Computed values

tetragonal Ga4 Mo1 Rh5 (space group P4/mmm); PET-OMAD-S (machine-learned potential); volume 13.5 Å3/atom